{"compound": "bare Pt(111)", "system": "C atom (in C9H9O3Ru; bonded to 2 H, C and Ru; C-C 1.44 Å, C-Ru 2.20 Å) of the adsorbed product of the step Ru(dmbd)(CO)3 → C9H9O3Ru* + H* (Ru(dmbd)(CO)3 dissociates at a C-H bond of one of the diene's methyls; dmbd = 2,3-dimethylbutadiene), coverage 0.94 per nm²", "method": "r2SCAN ΔSCF on r2SCAN+rVV10 geometries", "remark": "its lab check passed, but had no case like this; the program warned about the relaxation's electronic state; the product may have lower forms", "C 1s core-level binding energy relative to EF (calibrated against one experimental peak) [eV]": 283.31}
{"compound": "H abstraction from adsorbed cyclo[CH₂CH₂CH₂CH₂CH₂] giving adsorbed cyclo[CH₂CH₂CH₂CH₂CH] and adsorbed H on Ru/Si-terminated CsCl-type RuSi(110)", "method": "r2SCAN+rVV10//rev-vdW-DF2", "remark": "the same calculation in rev-vdW-DF2 missed its lab check", "activation energy (Ea) relative to the adsorbed reactant state [eV]": 1.09, "transition-state level on the energy profile, with the gas-phase reactant as zero [eV]": 0.44}
{"compound": "InGaZnO₄", "space_group": "P2/m, #10", "system": "(V_{In}–W_{In}) defect complex, cation-ordered cell, minimum-energy defect configuration for every charge state", "method": "r2SCAN", "remark": "the supercell may bias an open shell's anisotropy; not checked against measurements", "gradient of formation energy against tensile biaxial strain, (001) plane, charge +1, p-type limit (EF at VBM) [meV/%]": 211, "rate of change of formation energy with axial tensile strain, stress applied along [100] only, charge +1, electron chemical potential at the valence band maximum [meV/%]": 48}
{"compound": "TlMo6Se8", "space_group": "R-3", "method": "r2SCAN", "hexagonal lattice constant a [Å]": 9.715, "hexagonal lattice constant c [Å]": 12.246}
{"compound": "gaseous MgH(OMe)", "system": "name: hydrido(methoxo)magnesium", "method": "binary-encounter-Bethe (BEB) theory on Hartree-Fock orbitals with an ωB97M-V threshold", "remark": "not checked against measurements", "electron-impact total ionization cross section (TICS) at 70 eV [Å²]": 8.57, "electron-impact total ionization cross section (TICS) at 100 eV [Å²]": 8.15, "electron-impact total ionization cross section (TICS) at 200 eV [Å²]": 6.30, "electron-impact total ionization cross section (TICS) at 500 eV [Å²]": 3.64, "electron-impact total ionization cross section (TICS) at 1000 eV [Å²]": 2.19}
{"compound": "Rh₂Si", "space_group": "Pnma, #62", "system": "off-stoichiometric, +0.2 at.% Si", "method": "RPBE + dilute-defect thermodynamics", "remark": "the same calculation in r2SCAN missed its lab check on diffusion in compounds; a lower path may exist", "apparent activation energy of b-axis diffusion at 300 °C, Si vacancy mechanism, formation plus migration [eV]": 5.76, "Ea = E_f + Em for diffusion along [010] mediated by Rh antisite-vacancy pairs at 300 °C, effective value [eV]": 9.12, "Q_eff for b-axis diffusion via divacancies at 300 °C, E_f + Em [eV]": 4.40}
{"compound": "m-HfO₂", "system": "(Cuᵢ–N_{O}) defect complex, global-minimum configuration found for each charge state", "method": "DD-r2SCAN", "remark": "not checked against measurements", "relaxation volume of the defect with charge +1, electron chemical potential at the VBM [Å³]": 7.4, "ΔV_rel (q = +1, EF = EC) [Å³]": 8.6}
{"compound": "β-Si₃N₄", "system": "Os_{Si} center, net spin moment: 2 μB for charge -4, 1 μB for charge -5, metastable defect configuration for charge -4", "method": "r2SCAN", "remark": "one charge is never the lowest (negative U); an unsure charge correction; such values missed their lab check", "relaxation energy in charge state -4, from the equilibrium geometry of charge state -5 [eV]": 0.65, "SHR in charge state -4, from the geometry of charge state -5": 12, "effective vibrational energy ħΩ of the charge -4 state along the -4/-5 configuration coordinate [meV]": 41, "relaxation energy in charge state -5, from the equilibrium geometry of charge state -4 [eV]": 0.71, "SHR in charge state -5, from the geometry of charge state -4": 13, "effective vibrational energy ħΩ of the charge -5 state along the -4/-5 configuration coordinate [meV]": 44}
{"compound": "Mo2N (fcc metal with ordered N in half of its octahedral holes)(001) / hcp Ru(0001) junction", "system": "lower crystal first, 6:17 ratio of surface cells, max. strain 1.8%, 4° between close-packed directions of adjacent crystals", "method": "LAK + Landauer transport", "remark": "the same calculation in r2SCAN missed its lab check on sharp joins of pure metals; an idealized interface; may not be converged", "resistance–area product (RA) [fΩ m²]": 2.13, "mean electron reflection coefficient for incidence from the bottom Mo₂N layer [%]": 52.3, "electron reflection coefficient R (mean), top Ru side incidence [%]": 81.5, "Landauer conductance divided by cross-sectional area [×10¹⁵ S/m²]": 0.3142}
{"compound": "the reaction Rh(C2H4)2(Cp)* → Rh(C2H4)(Cp)* + C2H4* on Rh(111) precovered with 1.3 (Cp) per nm²", "system": "1.57 nm² cell", "method": "harmonic transition-state theory on optB88-vdW//rev-vdW-DF2", "remark": "the same calculation in rev-vdW-DF2 missed its lab check on clean surfaces' barriers; any barrier to entering the layer is left out; may be too fast, as any rise to the separated fragments isn't counted", "log10 of the unblocked reaction probability per gas-surface encounter at 300 °C (no blocking by the layer)": -0.8}
{"compound": "atomic H adsorbed on Co/Si-terminated CoSi(100) precovered with 14.1 Si per nm²", "system": "1.56 nm² cell", "method": "optB88-vdW//rev-vdW-DF2", "remark": "the same calculation in rev-vdW-DF2 missed its lab check on clean surfaces; the clean surface's cell may differ in width", "shift in adsorption energy vs. the clean surface (positive if weaker) [eV]": -0.30}
{"compound": "Ca and Zr co-doped wurtzite AlN (4.17% and 4.17% of cation sites, respectively)", "system": "cell and ions relaxed to zero stress, one Al₄₄Ca₂Zr₂N₄₈ SQS cell, single ferroelectric domain", "method": "PBEsol", "remark": "the same calculation in r2SCAN+rVV10 missed its lab check", "piezoelectric charge constant d33 [pm/V]": 8.7, "piezoelectric charge constant d31 [pm/V]": -3.5, "piezoelectric charge constant d15 [pm/V]": -3.5, "substrate-clamped piezoelectric response d33,f along c [pm/V]": 6.05}
{"compound": "Al-doped polar orthorhombic (Pca2_1) ZrO₂ with Al on 6.25% of cation sites, compensating vacancies on 1.56% and uncompensated vacancies on 1.56% of the O sites", "system": "fully relaxed (zero stress), one Zr₃₀Al₂O₆₂ SQS realization, single ferroelectric domain, Voigt axes 1 ∥ long lattice vector and 3 ∥ P counted from fluorite", "method": "HSE06", "remark": "not checked against measurements; uncertain, as one strain is very soft", "piezoelectric charge constant d33 [pm/V]": -1.4, "piezoelectric charge constant d31 [pm/V]": -4.3, "piezoelectric charge constant d32 [pm/V]": -2.2, "piezoelectric charge constant d15 [pm/V]": -6.2, "piezoelectric charge constant d24 [pm/V]": 11.4}
{"compound": "Rh(ads) on the CsCl-type RhAl(210) surface (Al termination)", "system": "bulk-terminated, minimum-surface-energy termination", "method": "RPBE", "remark": "not checked against measurements; uses lower magnetic states in which it wasn't relaxed", "effective formation energy for the stoichiometric composition of the bulk at 300 °C, relative to that bulk [eV]": 0.43}
{"compound": "gaseous InMe2(OAc)", "system": "name: (acetato)dimethylindium", "method": "binary-encounter-Bethe (BEB) theory on Hartree-Fock orbitals with an ωB97M-V threshold", "remark": "not checked against measurements", "electron-impact total ionization cross section (TICS) at 10 eV [Å²]": 0.0418, "electron-impact total ionization cross section (TICS) at 12 eV [Å²]": 0.380, "electron-impact total ionization cross section (TICS) at 15 eV [Å²]": 1.41, "electron-impact total ionization cross section (TICS) at 20 eV [Å²]": 4.73, "electron-impact total ionization cross section (TICS) at 30 eV [Å²]": 9.88, "electron-impact total ionization cross section (TICS) at 50 eV [Å²]": 14.8}
{"compound": "isolated neutral Na–Sn diatomic system", "system": "lowest-energy electronic solution found, vs. two non-interacting atoms", "method": "scalar-relativistic MP2", "remark": "not checked against measurements", "E_int at R = 0.25 Å [eV]": 6110.3, "E_int at R = 0.3 Å [eV]": 4036.4, "E_int at R = 0.35 Å [eV]": 2817.6, "E_int at R = 0.4 Å [eV]": 2014.8, "E_int at R = 0.45 Å [eV]": 1453.4, "E_int at R = 0.5 Å [eV]": 1066.2}
{"compound": "regular Si-O bond near the boundary between an amorphous SiO₂ layer and its amorphous InGaZnO₄ underlayer (model 2)", "system": "0.8 Å into the amorphous SiO2 from interface 2, total charge 0, reaction: Si-O + H2O → Si-OH + H-O", "method": "r2SCAN+rVV10", "remark": "one path at one site in one model; an end point may not be fully relaxed; more than one step, with one saddle converged; the path dips below its end; not checked against measurements", "backward barrier [eV]": 0.17}
{"compound": "LuPdSn", "space_group": "P6̄2m, #189", "system": "structure optimized with r2SCAN", "method": "LAK", "Fermi velocity averaged over the Fermi surface [×10⁵ m/s]": 5.80}
{"compound": "cleavage of chlorine from surface-bound SiCl₃N(CH₃)₂, with SiCl₂N(CH₃)₂ and Cl both staying adsorbed, on TaSi₂(101̄2) terminated by silicon", "method": "RPBE//rev-vdW-DF2", "remark": "not checked against measurements", "ΔE of reaction with adsorbates at infinite separation [eV]": -1.01}
{"compound": "hydroxylated (101) surface of α-cristobalite SiO₂, 4.9 OH nm⁻², all single silanols", "system": "reaction O-H* + ZrCl4 → O-ZrCl3* + HCl (first ligand exchange), lateral cell area of 1.63 nm²", "method": "r2SCAN+rVV10", "Zr-O bond length of the newly formed bond in the product [Å]": 1.96}
{"compound": "one added water molecule (whole or as two hydroxyls) in amorphous In-Zn oxide (In:Zn = 1:1)", "system": "at a site beside a void where it rests at charge 0 as two hydroxyls, with O bonded to Zn at 1.99 Å, Zn at 2.12 Å, Zn at 2.47 Å, and O bonded to Zn at 2.02 Å, In at 2.22 Å, Zn at 2.36 Å, Fermi level at the conduction band minimum, against water vapour", "method": "HSE06", "remark": "a learned potential made the glass; not checked against measurements, and a related check on crystals missed; without dispersion; one site in one model", "E_f (q = 0) [eV]": -0.58}
{"compound": "substrate-free Hf₀.₅Zr₀.₅O₂ film with a thickness of 6 cation layers, cut parallel to the (001) plane of the polar Pca21 crystal", "system": "polar axis c, Hf and Zr in alternate planes, 1×2 cell, with 2 × (OH⁻ added on the positive face and H⁺ added on the negative face), doped with 2 Y for Hf and 1 O vacancy per 53 Å² cell, dopants in the middle layers", "method": "PBEsol on r2SCAN+rVV10 geometries", "remark": "not checked against measurements; the doped film is only metastable; includes a lasting rearrangement of the host; sensitive to the arrangement of H; its sign can depend on which middle layer the dopants took", "change in the vacuum level difference across the slab relative to the undoped slab (positively polarised face minus negatively polarised face) [eV]": -0.72}
{"compound": "MgO", "space_group": "Fm-3m", "system": "N on O's site next to a vacancy of Mg, charge -2, spin 1/2, about C4v symmetry, nucleus: Mg with 5 O at 2.07 to 2.11 Å and 1 N at 2.10 Å, 2.1 Å from the atom with the most spin", "method": "r2SCAN on HSE06 geometries", "remark": "the isotropic part lacks core polarization", "isotropic part of the ²⁵Mg hyperfine tensor [MHz]": -15.7, "anisotropic ²⁵Mg hyperfine coupling constant b (A∥ = a + 2b) [MHz]": -2.86}
{"compound": "gaseous Mg(EtCp)2", "system": "name: bis(ethylcyclopentadienyl)magnesium", "method": "B2GP-PLYP-D3(BJ)//ωB97X-D3(BJ)", "remark": "not checked against measurements", "vertical IP [eV]": 7.64, "IP_ad [eV]": 7.57}